Calculated properties

Calculations on the gas-phase reaction AlH3 + NH3 → AlH2(NH2) + H2 with transition-state theory on ωB97M(2)//PBE0-D3(BJ) (remark: not checked against measurements; the barrier from the reactants' complex may be much higher) yield a log10 of the rate per molecule in s⁻¹ under 100 Pa of the co-reactant (200 °C) of 2.2, a log10 of the rate per molecule in s⁻¹ under 100 Pa of the co-reactant (300 °C) of 2.4 and a log10 of the rate per molecule in s⁻¹ under 100 Pa of the co-reactant (400 °C) of 2.6.

Calculations on single Sc atom on freestanding pristine monolayer 1T-PtSe2 (at its landing site) with r²SCAN+rVV10 yield a Bader charge of Sc of 1.68 e, a Hirshfeld moment of Sc of 0.03 μB, a net spin moment of 1 μB, a shortest Sc-Se distance of 2.53 Å and a shortest Sc-Pt distance of 2.62 Å.

With hybrid DFT (HSE06), we obtain for Cl on O's site in amorphous Ga-Zn oxide (Ga:Zn = 1:5) (at an O site originally bonded to Ga at 1.82 Å, Zn at 1.94 Å, Zn at 2.07 Å, Zn at 2.11 Å, Fermi level at the conduction band minimum, against ½Cl2 and ½O2) (remark: a learned potential made the glass; not checked against measurements; one site in one model; the ion has left its site, so it's more like an interstitial near a neutral vacancy) a formation energy (charge -1) of 2.28 eV.

Calculations on the aqueous HF + H3O⁺ etch step on an oxidized Hf nitride surface (cluster Hf(OH)3-NHHf(OH)3, Hf-N bond broken) (via initial addition of the incoming ligand to the metal, 1 M etchant as a preformed complex, 3 added explicit waters) with ωB97M-V/SMD//B3LYP-D4 (remark: this method missed its lab check; includes the metal's uptake of water; the metal may hold too few waters; forms with a further bridge, which can be much lower, were left out) yield an electronic energy of the reactant complex relative to the separated reactants of -286.8 kJ/mol, an electronic energy of the first transition state relative to the separated reactants (Hf-F forms) of -258.7 kJ/mol, an electronic energy of the intermediate relative to the separated reactants (with the bond whole and a new group other than water on the metal) of -339.1 kJ/mol and an electronic energy of the product complex relative to the separated reactants of -394.4 kJ/mol.

Calculations on Mg substituting for Ag at the unstable stacking fault for 1/6[11-2] slip on (111) in Ag (space group Fm-3m, No. 225) with RPBE on r²SCAN geometries (remark: not checked against measurements) yield a segregation energy (on the site nearest the fault plane, negative if bound) of -0.001 eV.

With r²SCAN on r²SCAN+rVV10 geometries, we obtain for reacted GaEt3 (split into C4H10Ga (on Ru) and C2H5 (on Ru)) on Ru(0001)-(2×2) with 0.25 ML of O in hcp sites (adsorbate coverage of 0.99 per nm²) (remark: other products may be lower) a work function with the adsorbate of 4.40 eV.

Calculations on an O atom (bonded to 3 In and 1 Zn; 2.73 Å from the defect) at interstitial H (charge -1; as H on metal; nearest metals In at 1.9 Å, In at 2.0 Å, Zn at 3.1 Å, Zn at 3.2 Å and In at 3.3 Å) in a-In–Ga–Zn–O with cation ratio In:Ga:Zn = 2:1:2 with DFT (r2SCAN) (remark: not checked against measurements; a learned potential made the glass; the structure isn't a minimum in HSE06; usually not the lowest form at this charge; without the cell's charged background, about 0.2 eV higher per unit of positive charge; with the core hole its sign may differ) yield an initial-state O 1s binding-energy shift (relative to its element's mean in the defect-free film) of -0.02 eV and an initial-state O 1s binding-energy shift (relative to the same atom without the defect) of -0.13 eV.

With transition-state theory on HSE06-D3(BJ)//r²SCAN+rVV10, we obtain for the reaction O-[C4H12NSi]* + WF6 → O-WF5* + [C4H12NSi]F at a full inhibitor layer of bis(dimethylamino)dimethylsilane (bound by SiMe2(NMe2)2 + H* → SiC4H12N* + C2H7N; 2.1 per nm²), less one molecule per cell, on non-crystalline SiO2 with 4.1 surface OH groups per square nanometer (surface cell area 1.45 nm², p = 10 Pa) (remark: not checked against measurements; one patch of a glass that a learned potential made; the reference layer relaxed to a lower form; the slab has a lower form; with estimated vibrations) a log10 of the rate constant of the reaction from the adsorbed state in s⁻¹ (400 °C) of -5.6.

Calculations on the gas-phase reaction Si(OH)(OtBu)3 → Si(OH)2(OtBu)2 + Me2C=CH2 with ωB97M-V//PBE0-D3(BJ) (remark: not checked against measurements) yield an activation enthalpy at 298 K (one step) of 230.2 kJ/mol, a Gibbs energy of activation at 298 K and 1 bar (one step) of 227 kJ/mol, a Gibbs energy of activation at 500 K and 1 bar (one step) of 225 kJ/mol and a Gibbs energy of activation at 700 K and 1 bar (one step) of 223 kJ/mol.

With DFT (r2SCAN), we obtain for an In atom (neighbours O at 2.09, 2.12, 2.12, 2.21 and 2.51 Å; nearest metal Ga at 3.13 Å; 2.74 Å from the defect) at interstitial H (charge +1; as a hydroxyl; nearest metals Zn at 2.5 Å, In at 2.6 Å, In at 2.6 Å, In at 2.7 Å and Ga at 2.9 Å) in amorphous InGaZnO4 of low density (5.53 g/cm³) (remark: not checked against measurements; a learned potential made the glass; without the cell's charged background, about 0.2 eV higher per unit of positive charge; with the core hole its sign may differ) an initial-state In 1s binding-energy shift (relative to its element's mean in the defect-free film) of 0.82 eV and an initial-state In 1s binding-energy shift (relative to the same atom without the defect) of 0.65 eV.

Calculations on a neutral P atom on As's site in clean GaAs(001)-β2(2×4) (2.55 nm² simulation cell) with HSE06-D3(BJ)//r²SCAN+rVV10 (remark: r2SCAN+rVV10 missed its lab check) yield a segregation energy from the seventh atomic layer to the top atomic layer (negative if favourable) of 0.26 eV, a segregation energy from the seventh atomic layer to the third atomic layer (a fourfold site) (negative if favourable) of -0.08 eV, a segregation energy from the seventh atomic layer to the third atomic layer (a threefold site next to one anion) (negative if favourable) of 0.29 eV and a segregation energy from the seventh atomic layer to the fifth atomic layer (negative if favourable) of -0.03 eV.

Calculations on AlH(EtCp) adsorbed on Al/Ir-terminated IrAl(110) with rev-vdW-DF2 (remark: this method missed its lab check) yield a formation energy (against Al(s), CH4(g) and H2(g)) of 4.20 eV.

Calculations on the (N_O–Zn_i) defect complex in wurtzite ZnO (space group P6_3mc, No. 186) (charge +2, spin 1/2, about C1 symmetry, nucleus: Zn with 3 O at 1.88 to 2.04 Å, 1 N at 2.04 Å and 1 Zn at 2.51 Å, 2.04 Å from the atom with the most spin) with DD-PBE0 on HSE06 geometries yield a quadrupole coupling eQVzz/h of ⁶⁷Zn of -27.1 MHz and a net spin on the atom (in its Voronoi cell) of 0.010 electrons.

With ωB97M-V//ωB97X-D3(BJ), we obtain for the gas-phase dissociation 4-FC6H4NH2 → C6H5FN (SMILES [NH]c1ccc(F)cc1) + H (parent molecule: 4-fluoroaniline) (remark: not checked against measurements) a bond dissociation energy at 0 K of 3.83 eV.

With RPBE on r²SCAN+rVV10 geometries, we obtain for a wurtzite-type Ga0.67Sc0.33N(0001) capacitor with N-terminated TaN(111) electrodes at zero bias (idealized single-domain stack with sharp interfaces, film of 8 cation planes with minority cations ordered in zigzag chains, its in-plane lattice imposed on TaN (NaCl prototype)) (remark: the same calculation in HSE06 missed its lab check; the electrode is strained by up to 6.5%; an electrode reconstructed) an electron barrier (interface that the polarization points away from) of 1.40 eV, an electron barrier (interface that the polarization points toward) of 1.08 eV, a hole barrier (interface that the polarization points away from) of 1.76 eV and a hole barrier (interface that the polarization points toward) of 2.08 eV.

Calculations on the gas-phase reaction SiF4(NH3) → SiF4 + NH3 with PBE0-D3(BJ) yield a Si-N distance to the leaving ligand in the reactant of 2.069 Å, a total Wiberg-Mayer bond order to the leaving ligand of 0.38, a relaxed force constant of the bond that breaks of 66 N/m, a Bader charge on the leaving ligand in the reactant of 0.08 e and an electronic dissociation energy to unrelaxed fragments of 136 kJ/mol.